At the r2SCAN level, Ba4O3 (R-3m) shows a clean-limit λL (r2SCAN, SOC-corrected where applicable) of 97 nm, an intrinsic coherence length ξ0 (r²SCAN, SOC-corrected where applicable) of 3519 nm, a λ⟨ω²⟩ (r2SCAN, with any SOC correction) of 130 meV² and an Allen-Dynes logarithmic average frequency ωln (r2SCAN, any SOC correction included) of 12.4 meV.
At the PBEsol, with HSE06's band energies level, Ho1 Li1 Se2 (R-3m) (carriers: electrons) shows an n-type density-of-states effective mass from HSE06 bands of 1.05 m₀.